Compound; Case; Method; Remark; Result
pristine cobalt (0001) substrate; "surface Co atom (bonded to 9 Co, and to Cl of the adsorbate; 0.1 Å above the adsorbate-free surface's top heavy atom) beside intact adsorbed SiMe3Cl, surface coverage 1.19 nm⁻²"; RPBE ΔSCF on r2SCAN+rVV10 geometries; "its lab check passed, but had no case like this; at best metastable, as a reacted form is lower; about the mean of a spin-split line"; Co 2p3/2 relative binding energy (substrate line set to zero) -0.19 eV
bare CoSi2(111) slab whose topmost trilayer is Si–Co–Si; "surface Co atom (bonded to 7 Si, and to Ge of the adsorbate; 0.5 Å below the adsorbate-free surface's top heavy atom) beside reacted GeH4 (split into GeH2 (on Co and Si) and 2 × H (on Si)), surface coverage 0.91 nm⁻²"; RPBE ΔSCF on r2SCAN+rVV10 geometries; "its lab check passed, but had no case like this; other products may be lower"; Co 2p3/2 relative binding energy (substrate line set to zero) 0.08 eV
am-SiO2 with a surface concentration of 4.1 Si-CH3 moieties per nm²; "Co atom (in a molecule with no bond to the surface; bonded to 5 C and Co; one of 2 alike) of intact adsorbed dicobalt hexacarbonyl tert-butylacetylene, surface coverage 0.69 nm⁻²"; r2SCAN ΔSCF on r2SCAN+rVV10 geometries; "not checked against measurements; one small patch, and a learned potential made the glass; less sure for a transition metal in a compound"; "core-level Co 2p3/2 binding-energy shift (relative to Co bonded to 5 C and Co in gaseous CCTBA) -0.92 eV; initial-state part of the Co 2p3/2 shift (relative to Co bonded to 5 C and Co in gaseous CCTBA) -0.38 eV; final-state (screening) part of the Co 2p3/2 shift (relative to Co bonded to 5 C and Co in gaseous CCTBA) -0.54 eV"
pristine tungsten (110) substrate; "Co atom (in C6H5CoO; bonded to 6 C, and to 3 W of the surface) of the adsorbed product of the step CoCp(CO)2 → Co(C5H5)(CO)* + CO*, surface coverage 0.88 nm⁻²"; r2SCAN ΔSCF on r2SCAN+rVV10 geometries; "not checked against measurements; the product may have lower forms; less sure for a transition metal in a compound"; "core-level Co 2p3/2 binding-energy shift (relative to Co bonded to 7 C in gaseous CoCp(CO)2, after adding the adsorbate-free surface's work function) -2.57 eV; initial-state part of the Co 2p3/2 shift (relative to Co bonded to 7 C in gaseous CoCp(CO)2, after adding the adsorbate-free surface's work function) 0.66 eV; final-state (screening) part of the Co 2p3/2 shift (relative to Co bonded to 7 C in gaseous CoCp(CO)2, after adding the adsorbate-free surface's work function) -3.23 eV"